DFT results

Compound & Symmetry & System & Theory & Remark & ¹¹B nuclear quadrupole coupling eQV_zz/h [MHz] & ∫(ρ↑ − ρ↓) dV over the atom's Voronoi cell [electrons] \\
\hline
boron nitride & F-43m & ($\mathrm{C_{B}}$ + $\mathrm{O_{N}}$) complex, charge +1, spin 1/2, about C3v symmetry, nucleus: B with 4 N at 1.55 to 1.60 Å, 2.57 Å from the atom with the most spin, mean of 6 alike & r²SCAN on HSE06 geometries & - & 0.60 & 0.009 \\
4H-SiC & P63mc & B on C's site next to vanadium (V, which isn't a vacancy) on Si's site, 4H polytype, charge -1, spin 1/2, on the quasi-cubic site of C and the quasi-cubic site of Si, about Cs symmetry, nucleus: B with 3 Si at 1.92 to 1.93 Å and 1 V at 2.00 Å, part of the defect, 2.0 Å from the atom with the most spin & r²SCAN on HSE06 geometries & a mean over unlike nuclei or directions; sensitive to the k-mesh & 0.17 & -0.028 \\